1. monoclinic HfO2 in P21/c, Nb on Hf's site next to interstitial O, charge 0, spin 1/2, about C1 symmetry, nucleus: O with 3 Hf at 2.05 to 2.10 Å, 4.4 Å from the atom with the most spin: HSE06 (remark: this charge is never the stable one; the sign means little, as η is near 1) ¹⁷O CQ -0.88 MHz, electric field gradient asymmetry parameter 0.96